Simulation summary

## amorphous gallium-zinc oxide (1:1 Ga:Zn), O atom (neighbours Ga at 1.83 Å (which has 3 O), Ga at 1.85 Å (4 O), Zn at 1.91 Å (4 O); 2.95 Å from the defect) at an O vacancy (charge +1; the missing O was bonded to 1 Ga and 2 Zn; nearest metals Ga at 1.8 Å, Zn at 2.1 Å, Zn at 2.2 Å, Ga at 2.9 Å and Ga at 3.3 Å)
r²SCAN results
remark: not checked against measurements; a learned potential made the glass; this form is never the stable one in HSE06
¹⁷O isotropic hfcc: -105 MHz
principal ¹⁷O HFCC (smallest in magnitude): -95.0 MHz
oxygen-17 principal hyperfine parameter A of intermediate magnitude: -96.0 MHz
largest-magnitude principal value of the ¹⁷O hyperfine tensor: -124 MHz

## amorphous indium gallium zinc oxide with an atomic ratio of In:Ga:Zn = 1:3:6, O atom (neighbours Zn at 1.94 Å (which has 4 O), Zn at 1.97 Å (4 O), In at 2.04 Å (4 O); 2.31 Å from the defect) at interstitial H (charge 0; as H on metal; nearest metals Zn at 1.7 Å, In at 2.3 Å, Zn at 2.5 Å, Ga at 2.6 Å and Ga at 3.2 Å)
HSE06 on r²SCAN geometries results
remark: a learned potential made the glass; the structure isn't a minimum in HSE06; this form is never the stable one in HSE06
¹⁷O isotropic hfcc: -43.0 MHz
principal ¹⁷O HFCC (smallest in magnitude): 1.0 MHz
oxygen-17 principal hyperfine parameter A of intermediate magnitude: -1.0 MHz
largest-magnitude principal value of the ¹⁷O hyperfine tensor: -129 MHz

## amorphous gallium-zinc oxide (1:2 Ga:Zn), O atom (neighbours Ga at 1.85 Å (which has 4 O), Zn at 1.98 Å (4 O), Zn at 2.05 Å (3 O), Zn at 2.13 Å (3 O); 3.21 Å from the defect) at an O vacancy (charge +1; the missing O was bonded to 1 Ga and 3 Zn; nearest metals Zn at 2.0 Å, Zn at 2.1 Å, Zn at 2.3 Å, Zn at 3.0 Å and Ga at 3.0 Å)
r²SCAN results
remark: not checked against measurements; a learned potential made the glass; this form is never the stable one in HSE06
¹⁷O isotropic hfcc: -44.1 MHz
principal ¹⁷O HFCC (smallest in magnitude): -32.3 MHz
oxygen-17 principal hyperfine parameter A of intermediate magnitude: -32.4 MHz
largest-magnitude principal value of the ¹⁷O hyperfine tensor: -67.6 MHz

## amorphous InGaZnO4 of low density (5.53 g/cm³), O atom (neighbours Ga at 1.81 Å (which has 3 O), In at 2.16 Å (5 O), In at 2.18 Å (6 O); 3.17 Å from the defect) at an O vacancy (charge +1; the missing O was bonded to 3 In and 1 Ga; nearest metals In at 1.8 Å, Ga at 2.0 Å, In at 2.5 Å, In at 2.6 Å and Zn at 3.2 Å)
r²SCAN results
remark: not checked against measurements; a learned potential made the glass; this form is never the stable one in HSE06
¹⁷O isotropic hfcc: -31.7 MHz
principal ¹⁷O HFCC (smallest in magnitude): -20.2 MHz
oxygen-17 principal hyperfine parameter A of intermediate magnitude: -20.4 MHz
largest-magnitude principal value of the ¹⁷O hyperfine tensor: -54.6 MHz

## amorphous-phase In2O3, O atom (neighbours In at 2.05 Å (which has 4 O), In at 2.16 Å (6 O), In at 2.16 Å (5 O); 3.52 Å from the defect) at an O vacancy (charge +1; the missing O was bonded to 4 In; nearest metals In at 1.9 Å, In at 2.2 Å, In at 2.3 Å, In at 2.6 Å and In at 3.6 Å)
LAK on r²SCAN geometries results
remark: not checked against measurements; a learned potential made the glass; it may ionize in a larger cell; this form is never the stable one in HSE06
¹⁷O isotropic hfcc: -18.1 MHz
principal ¹⁷O HFCC (smallest in magnitude): -9.8 MHz
oxygen-17 principal hyperfine parameter A of intermediate magnitude: -10.0 MHz
largest-magnitude principal value of the ¹⁷O hyperfine tensor: -34.4 MHz

## amorphous indium gallium zinc oxide with an atomic ratio of In:Ga:Zn = 1:4:1, O atom (neighbours Ga at 1.89 Å (which has 4 O), Ga at 1.98 Å (4 O), In at 2.15 Å (5 O), In at 2.39 Å (6 O); 2.85 Å from the defect) at an O vacancy (charge +1; the missing O was bonded to 1 In, 2 Ga and 1 Zn; nearest metals Ga at 1.8 Å, In at 2.3 Å, Zn at 2.7 Å, Ga at 2.8 Å and Zn at 3.2 Å)
HSE06 on r²SCAN geometries results
remark: not checked against measurements; a learned potential made the glass; this form is never the stable one in HSE06
¹⁷O isotropic hfcc: -97.0 MHz
principal ¹⁷O HFCC (smallest in magnitude): -83.0 MHz
oxygen-17 principal hyperfine parameter A of intermediate magnitude: -83.0 MHz
largest-magnitude principal value of the ¹⁷O hyperfine tensor: -124 MHz

## amorphous indium gallium zinc oxide with an atomic ratio of In:Ga:Zn = 10:1:1, O atom (neighbours Zn at 2.10 Å (which has 5 O), In at 2.10 Å (5 O), In at 2.20 Å (5 O), In at 2.27 Å (6 O); 2.49 Å from the defect) at interstitial H (charge 0; as H on metal; nearest metals Zn at 1.8 Å, In at 2.4 Å, Ga at 2.7 Å, In at 3.0 Å and Ga at 3.1 Å)
HSE06 on r²SCAN geometries results
remark: a learned potential made the glass; this form is never the stable one in HSE06
¹⁷O isotropic hfcc: -14.8 MHz
principal ¹⁷O HFCC (smallest in magnitude): -3.1 MHz
oxygen-17 principal hyperfine parameter A of intermediate magnitude: -3.2 MHz
largest-magnitude principal value of the ¹⁷O hyperfine tensor: -38.0 MHz

## amorphous indium-gallium oxide (1:1 In:Ga), O atom (neighbours Ga at 1.92 Å (which has 4 O), Ga at 1.97 Å (4 O), In at 2.26 Å (4 O); 2.54 Å from the defect) at an O vacancy (charge +1; the missing O was bonded to 3 In and 1 Ga; nearest metals In at 1.9 Å, In at 2.1 Å, Ga at 2.4 Å, In at 2.6 Å and In at 3.8 Å)
LAK on r²SCAN geometries results
remark: not checked against measurements; a learned potential made the glass; this form is never the stable one in HSE06
¹⁷O isotropic hfcc: -54.4 MHz
principal ¹⁷O HFCC (smallest in magnitude): -44.4 MHz
oxygen-17 principal hyperfine parameter A of intermediate magnitude: -44.7 MHz
largest-magnitude principal value of the ¹⁷O hyperfine tensor: -74.2 MHz

## amorphous Ga-Zn oxide (Ga:Zn = 2:1), O atom (neighbours Ga at 1.88 Å (which has 3 O), Ga at 1.89 Å (4 O), Zn at 2.09 Å (4 O); 3.22 Å from the defect) at an O vacancy (charge +1; the missing O was bonded to 2 Ga and 1 Zn; nearest metals Ga at 1.9 Å, Zn at 2.3 Å, Ga at 2.4 Å, Ga at 2.9 Å and Ga at 3.3 Å)
LAK on r²SCAN geometries results
remark: not checked against measurements; a learned potential made the glass; this form is never the stable one in HSE06
¹⁷O isotropic hfcc: -31.4 MHz
principal ¹⁷O HFCC (smallest in magnitude): -21.2 MHz
oxygen-17 principal hyperfine parameter A of intermediate magnitude: -21.4 MHz
largest-magnitude principal value of the ¹⁷O hyperfine tensor: -51.4 MHz

## amorphous-phase Ga2O3, O atom (neighbours Ga at 1.86 Å (which has 3 O), Ga at 1.88 Å (5 O), Ga at 1.91 Å (4 O); 2.6 Å from the defect) at an O vacancy holding one H (charge 0; as H on metal; the missing O was bonded to 3 Ga; nearest metals Ga at 1.9 Å, Ga at 2.0 Å, Ga at 3.0 Å, Ga at 3.0 Å and Ga at 3.0 Å)
r²SCAN results
remark: not checked against measurements; a learned potential made the glass; this form is never the stable one in HSE06
¹⁷O isotropic hfcc: -100 MHz
principal ¹⁷O HFCC (smallest in magnitude): -89.0 MHz
oxygen-17 principal hyperfine parameter A of intermediate magnitude: -89.0 MHz
largest-magnitude principal value of the ¹⁷O hyperfine tensor: -123 MHz

## amorphous indium gallium zinc oxide with an atomic ratio of In:Ga:Zn = 1:1:2, O atom (neighbours Zn at 1.85 Å (which has 3 O), Ga at 1.88 Å (4 O), In at 2.27 Å (6 O); 3.18 Å from the defect) at an O vacancy (charge +1; the missing O was bonded to 1 In, 1 Ga and 2 Zn; nearest metals In at 1.6 Å, Zn at 2.3 Å, Zn at 2.5 Å, Ga at 2.7 Å and Zn at 3.5 Å)
r²SCAN results
remark: not checked against measurements; a learned potential made the glass; this form is never the stable one in HSE06
¹⁷O isotropic hfcc: -16.5 MHz
principal ¹⁷O HFCC (smallest in magnitude): -2.2 MHz
oxygen-17 principal hyperfine parameter A of intermediate magnitude: -2.5 MHz
largest-magnitude principal value of the ¹⁷O hyperfine tensor: -44.8 MHz

## amorphous indium-zinc oxide (1:1 In:Zn), O atom (neighbours Zn at 2.03 Å (which has 4 O), In at 2.09 Å (5 O), In at 2.23 Å (6 O); 2.93 Å from the defect) at an O vacancy (charge +1; the missing O was bonded to 3 In; nearest metals In at 1.9 Å, In at 2.1 Å, In at 2.7 Å, Zn at 3.0 Å and Zn at 3.3 Å)
LAK on r²SCAN geometries results
remark: not checked against measurements; a learned potential made the glass; this form is never the stable one in HSE06
¹⁷O isotropic hfcc: -37.9 MHz
principal ¹⁷O HFCC (smallest in magnitude): -25.1 MHz
oxygen-17 principal hyperfine parameter A of intermediate magnitude: -25.6 MHz
largest-magnitude principal value of the ¹⁷O hyperfine tensor: -62.9 MHz

## amorphous gallium-zinc oxide (1:5 Ga:Zn), O atom (neighbours Zn at 1.94 Å (which has 3 O), Zn at 1.98 Å (4 O), Zn at 2.01 Å (4 O), Zn at 2.04 Å (4 O); 2.43 Å from the defect) at an O vacancy holding two H (charge +1; as two H on metals; the missing O was bonded to 2 Ga and 1 Zn; nearest metals Ga at 1.7 Å, Zn at 1.8 Å, Ga at 2.9 Å, Zn at 3.5 Å and Zn at 3.5 Å)
HSE06 on r²SCAN geometries results
remark: a learned potential made the glass; this form is never the stable one in HSE06
¹⁷O isotropic hfcc: -41.0 MHz
principal ¹⁷O HFCC (smallest in magnitude): -20.3 MHz
oxygen-17 principal hyperfine parameter A of intermediate magnitude: -20.4 MHz
largest-magnitude principal value of the ¹⁷O hyperfine tensor: -82.2 MHz

## amorphous indium gallium zinc oxide with an atomic ratio of In:Ga:Zn = 2:3:1, O atom (neighbours Ga at 1.83 Å (which has 3 O), Ga at 1.88 Å (5 O), In at 2.13 Å (5 O); 3.09 Å from the defect) at an O vacancy (charge +1; the missing O was bonded to 2 Ga and 1 Zn; nearest metals Ga at 1.8 Å, Zn at 2.0 Å, In at 2.5 Å, Ga at 3.0 Å and Zn at 3.2 Å)
LAK on r²SCAN geometries results
remark: not checked against measurements; a learned potential made the glass; it may ionize in a larger cell; this form is never the stable one in HSE06
¹⁷O isotropic hfcc: -60.9 MHz
principal ¹⁷O HFCC (smallest in magnitude): -54.0 MHz
oxygen-17 principal hyperfine parameter A of intermediate magnitude: -54.6 MHz
largest-magnitude principal value of the ¹⁷O hyperfine tensor: -74.2 MHz

## amorphous indium-zinc oxide (1:3 In:Zn), O atom (neighbours Zn at 2.06 Å (which has 4 O), In at 2.11 Å (5 O), In at 2.25 Å (6 O), In at 2.33 Å (6 O), Zn at 2.50 Å (5 O); H at 2.30 Å; 2.3 Å from the defect) at interstitial H (charge 0; as H on metal; nearest metals Zn at 1.7 Å, Zn at 1.8 Å, Zn at 2.8 Å, Zn at 2.9 Å and In at 2.9 Å)
LAK on r²SCAN geometries results
remark: a learned potential made the glass; the structure isn't a minimum in HSE06; this form is never the stable one in HSE06
¹⁷O isotropic hfcc: -43.9 MHz
principal ¹⁷O HFCC (smallest in magnitude): -27.4 MHz
oxygen-17 principal hyperfine parameter A of intermediate magnitude: -27.4 MHz
largest-magnitude principal value of the ¹⁷O hyperfine tensor: -76.9 MHz

## amorphous indium gallium zinc oxide with an atomic ratio of In:Ga:Zn = 4:1:1, O atom (neighbours Ga at 1.84 Å (which has 3 O), Zn at 2.00 Å (4 O), Zn at 2.03 Å (4 O), Zn at 2.20 Å (4 O); 2.6 Å from the defect) at an O vacancy (charge +1; the missing O was bonded to 1 In, 1 Ga and 2 Zn; nearest metals Ga at 1.7 Å, Zn at 2.3 Å, In at 2.4 Å, Zn at 2.5 Å and Zn at 3.3 Å)
r²SCAN results
remark: not checked against measurements; a learned potential made the glass; it may ionize in a larger cell; this form is never the stable one in HSE06
¹⁷O isotropic hfcc: -50.0 MHz
principal ¹⁷O HFCC (smallest in magnitude): -40.6 MHz
oxygen-17 principal hyperfine parameter A of intermediate magnitude: -40.7 MHz
largest-magnitude principal value of the ¹⁷O hyperfine tensor: -68.6 MHz

## amorphous indium-gallium oxide (1:2 In:Ga), O atom (neighbours Ga at 1.86 Å (which has 4 O), Ga at 1.93 Å (5 O), Ga at 1.95 Å (3 O); 4.97 Å from the defect) at an O vacancy (charge +1; the missing O was bonded to 1 In and 2 Ga; nearest metals Ga at 1.7 Å, In at 1.9 Å, Ga at 2.3 Å, In at 2.7 Å and Ga at 3.5 Å)
HSE06 on r²SCAN geometries results
remark: not checked against measurements; a learned potential made the glass; this form is never the stable one in HSE06
¹⁷O isotropic hfcc: -68.0 MHz
principal ¹⁷O HFCC (smallest in magnitude): -56.8 MHz
oxygen-17 principal hyperfine parameter A of intermediate magnitude: -57.1 MHz
largest-magnitude principal value of the ¹⁷O hyperfine tensor: -90.2 MHz

## amorphous indium gallium zinc oxide with an atomic ratio of In:Ga:Zn = 1:3:2, O atom (neighbours Zn at 1.83 Å (which has 3 O), Ga at 1.85 Å (4 O), In at 2.30 Å (5 O); 2.68 Å from the defect) at an O vacancy (charge +1; the missing O was bonded to 2 In and 2 Zn; nearest metals In at 1.9 Å, In at 2.3 Å, Zn at 2.3 Å, Zn at 2.4 Å and Zn at 3.4 Å)
LAK on r²SCAN geometries results
remark: not checked against measurements; a learned potential made the glass; this form is never the stable one in HSE06
¹⁷O isotropic hfcc: -121 MHz
principal ¹⁷O HFCC (smallest in magnitude): -114 MHz
oxygen-17 principal hyperfine parameter A of intermediate magnitude: -115 MHz
largest-magnitude principal value of the ¹⁷O hyperfine tensor: -133 MHz

## amorphous indium-gallium oxide (3:1 In:Ga), O atom (neighbours In at 2.04 Å (which has 4 O), In at 2.11 Å (6 O), In at 2.15 Å (5 O); 3.33 Å from the defect) at an O vacancy (charge +1; the missing O was bonded to 4 In; nearest metals In at 2.0 Å, In at 2.3 Å, In at 2.6 Å, In at 3.4 Å and In at 3.9 Å)
r²SCAN results
remark: not checked against measurements; a learned potential made the glass; it may ionize in a larger cell; this form is never the stable one in HSE06
¹⁷O isotropic hfcc: -36.1 MHz
principal ¹⁷O HFCC (smallest in magnitude): -26.3 MHz
oxygen-17 principal hyperfine parameter A of intermediate magnitude: -26.7 MHz
largest-magnitude principal value of the ¹⁷O hyperfine tensor: -55.3 MHz

## amorphous indium gallium zinc oxide with an atomic ratio of In:Ga:Zn = 1:2:1, O atom (neighbours Ga at 1.86 Å (which has 3 O), Ga at 1.99 Å (6 O), In at 2.11 Å (6 O), In at 2.57 Å (5 O); 2.87 Å from the defect) at an O vacancy holding one H (charge 0; as H on metal; the missing O was bonded to 2 Ga and 1 Zn; nearest metals Ga at 1.6 Å, Zn at 2.1 Å, Ga at 2.3 Å, Ga at 3.1 Å and Zn at 3.1 Å)
LAK on r²SCAN geometries results
remark: not checked against measurements; a learned potential made the glass; this form is never the stable one in HSE06
¹⁷O isotropic hfcc: -41.8 MHz
principal ¹⁷O HFCC (smallest in magnitude): -30.2 MHz
oxygen-17 principal hyperfine parameter A of intermediate magnitude: -30.8 MHz
largest-magnitude principal value of the ¹⁷O hyperfine tensor: -64.4 MHz

## amorphous indium gallium zinc oxide with an atomic ratio of In:Ga:Zn = 3:2:1, O atom (neighbours Ga at 1.80 Å (which has 3 O), Ga at 1.88 Å (5 O), Zn at 2.05 Å (4 O); 1.83 Å from the defect) at an O vacancy (charge +1; the missing O was bonded to 1 In, 1 Ga and 1 Zn; nearest metals Zn at 2.1 Å, In at 2.4 Å, Ga at 2.4 Å, Ga at 2.6 Å and Zn at 3.2 Å)
HSE06 on r²SCAN geometries results
remark: not checked against measurements; a learned potential made the glass; this form is never the stable one in HSE06
¹⁷O isotropic hfcc: -37.6 MHz
principal ¹⁷O HFCC (smallest in magnitude): -24.9 MHz
oxygen-17 principal hyperfine parameter A of intermediate magnitude: -25.6 MHz
largest-magnitude principal value of the ¹⁷O hyperfine tensor: -62.3 MHz

## amorphous indium-gallium oxide (1:5 In:Ga), O atom (neighbours Ga at 1.83 Å (which has 4 O), Ga at 1.85 Å (4 O), In at 2.18 Å (5 O); 3.12 Å from the defect) at an O vacancy (charge +1; the missing O was bonded to 1 In and 2 Ga; nearest metals Ga at 2.1 Å, In at 2.1 Å, Ga at 2.6 Å, Ga at 2.9 Å and Ga at 3.4 Å)
HSE06 on r²SCAN geometries results
remark: not checked against measurements; a learned potential made the glass; it may ionize in a larger cell; this form is never the stable one in HSE06
¹⁷O isotropic hfcc: -68.2 MHz
principal ¹⁷O HFCC (smallest in magnitude): -65.2 MHz
oxygen-17 principal hyperfine parameter A of intermediate magnitude: -65.3 MHz
largest-magnitude principal value of the ¹⁷O hyperfine tensor: -74.0 MHz

## amorphous indium gallium zinc oxide with an atomic ratio of In:Ga:Zn = 5:1:6, O atom (neighbours Zn at 1.88 Å (which has 4 O), Zn at 1.94 Å (4 O), Zn at 2.00 Å (4 O), In at 2.20 Å (6 O); 2.39 Å from the defect) at interstitial H (charge 0; as H on metal; nearest metals Zn at 1.7 Å, In at 2.3 Å, In at 2.5 Å, In at 3.1 Å and Zn at 3.2 Å)
r²SCAN results
remark: a learned potential made the glass; the structure isn't a minimum in HSE06; this form is never the stable one in HSE06
¹⁷O isotropic hfcc: -28.8 MHz
principal ¹⁷O HFCC (smallest in magnitude): -10.9 MHz
oxygen-17 principal hyperfine parameter A of intermediate magnitude: -11.0 MHz
largest-magnitude principal value of the ¹⁷O hyperfine tensor: -64.4 MHz

## amorphous indium gallium zinc oxide with an atomic ratio of In:Ga:Zn = 5:1:3, O atom (neighbours In at 2.11 Å (which has 5 O), In at 2.14 Å (5 O), In at 2.14 Å (5 O); 2.38 Å from the defect) at an O vacancy (charge +1; the missing O was bonded to 3 In and 1 Zn; nearest metals Zn at 1.8 Å, In at 2.1 Å, In at 2.2 Å, In at 2.8 Å and Zn at 3.0 Å)
LAK on r²SCAN geometries results
remark: not checked against measurements; a learned potential made the glass; it may ionize in a larger cell; this form is never the stable one in HSE06
¹⁷O isotropic hfcc: -65.1 MHz
principal ¹⁷O HFCC (smallest in magnitude): -58.9 MHz
oxygen-17 principal hyperfine parameter A of intermediate magnitude: -58.9 MHz
largest-magnitude principal value of the ¹⁷O hyperfine tensor: -77.5 MHz